{"formula": "Al8P3As4Sb", "sg": "No. 6", "case": "neutral vacancy on the phosphorus sublattice (site 2 of 3), 64-atom host supercell, chemical potentials taken from the elemental phases", "xc": "LDA", "remark": "doubtful: it includes the strain energy of another functional's geometry", "defect formation energy [eV]": 3.7}
{"formula": "ZnCdO2", "sg": "No. 33", "case": "(0 1 0) slab, slab thickness = 10.3 Å", "xc": "r²SCAN+D3(BJ)-ATM", "E_surf [J m⁻²]": 1.2}